Simulation summary

Task: estimate the r2SCAN+rVV10 result for the etch step NF3(g) → 2 F (each on 2 Rh) + F (on 3 Rh) + N (on 3 Rh) (NF3 breaking its N-F bond) on bare Rh(111) (0.99 nm² cell) (remark: r2SCAN+rVV10's magnetism here may be an artefact).
Answer: Bader charge on the reacting Rh atom in the transition state 0.03 e, Bader charge on the reacting N atom in the transition state 0.62 e and Bader charge on the reacting F atom in the transition state -0.36 e